Simulation summary

Crystal, Case, Method, Remark, Log10 of the uptake rate on W(110) over that on SiO2 (150 °C), Log10 of the uptake rate on W(110) over that on SiO2 (250 °C), Log10 of the uptake rate on W(110) over that on SiO2 (350 °C)
clean W(110) surface versus an a-SiO2 surface with 4.1 OH groups per nm², "initial uptake of (cyclopentadienyl)trimethoxohafnium after the inhibitor aniline (100 Pa; a full layer wherever it stays), P_prec = 10 Pa", transition-state theory on optB88-vdW//r2SCAN+rVV10 (no better than guessing on published processes), "r2SCAN+rVV10 missed its lab check on sticking probabilities; first steps on ideal surfaces, not a film's selectivity; one patch of a glass that a learned potential made; the slab has a lower form; this approach missed its lab check on selectivity; uptake on W(110) is rough", -3.9, -5.3, -6.2